DFT results

Compound & Space group & Functional & Compression modulus [GPa] \\
\hline
Mg$_{8}$Pd$_{2}$Pt & #71 & r2SCAN & 71 \\
Zr$_{2}$CoPt$_{3}$Si$_{4}$ & #115 & r2SCAN & 184 \\
Y$_{2}$Cu$_{4}$GaSi$_{3}$ & #115 & r2SCAN & 119 \\
Sc$_{8}$PTe$_{4}$Se$_{3}$ & #166 & r2SCAN & 77 \\
Mg4RhPd3 & R-3m & r2SCAN & 111 \\
Sr$_{2}$NiO$_{3}$Cl & #129 & r²SCAN+U & 65 \\
Ca$_{2}$Au$_{3}$Bi & #25 & r2SCAN & 58 \\
CrSn$_{2}$Se$_{4}$ & #55 & r2SCAN & 19 \\
TaMn$_{2}$ & #227 & r2SCAN & 137 \\
Cu3MnSe2S2 & C2 & r2SCAN & 72 \\
Hf$_{2}$Zr$_{3}$Zn$_{3}$ & #71 & r2SCAN & 109 \\
BaCaAuZn & Amm2 & r2SCAN & 30 \\